Calculated properties

When Rh5TlAl4 (space group P4/mmm) is calculated with PBEsol, the mean atomic volume is 14 Å^3/atom.
We ran r2SCAN on FeMoSe4 (space group P2/c) (remark: without LO-TO splitting) and found that its top zone-centre optical mode is 290 cm^-1.
When CdCsCl2Br (space group P4/mmm, No. 123) is calculated with TASK, the calculated lowest direct band-gap energy E_dir is 3.357 eV.
We ran PBEsol on RbK4CuAs2 (space group R-3m) (remark: doubtful) and found that its orientationally averaged electronic relative permittivity εr,∞ is 6.507 and its zero-frequency electronic refractive index (directional average) is 2.551.